NbBaO3 (P63/mmc, no. 194) by r2SCAN -> r2SCAN square-wire resistivity ρ (w = 8 nm, T = 300 K, any SOC correction included) 68.3 μΩ cm, electron Drude lifetime τD at room temperature from r2SCAN, with spin–orbit correction if any 20.4 fs, electron-phonon resistivity at 77 K in the Ziman approximation 3.57 μΩ cm, bare plasma frequency from the r2SCAN functional, after any correction for spin-orbit effects 2.14 eV, relative increase in electron-phonon resistivity with temperature at room temperature in r²SCAN (spin-orbit correction included, if any) 0.463 % per K, r2SCAN electrical resistivity anisotropy ratio (max/min, including any SOC correction) 2.31